1. F-43m TiNiSn(100) with a Fm-3m LaN(100) overlayer: r²SCAN+rVV10 with HSE06 band edges valence offset (film less substrate) -0.26 eV, conduction offset (film less substrate) -0.22 eV
2. Pnma La2TiO5(100) with a P4/nmm TmOI(001) overlayer: r²SCAN+rVV10 with HSE06 band edges (remark: 4f levels left out) valence offset (film less substrate) 0.31 eV, conduction offset (film less substrate) -0.78 eV
3. Fm-3m LaN(100) on F-43m GaAs(100): r²SCAN+rVV10 with HSE06 band edges valence offset (film less substrate) -0.82 eV, conduction offset (film less substrate) -1.48 eV
4. I-42m Cu2CdSiTe4(110) with a R-3m Bi2Se3(0001) overlayer: r²SCAN+rVV10 with HSE06 band edges valence offset (film less substrate) -0.73 eV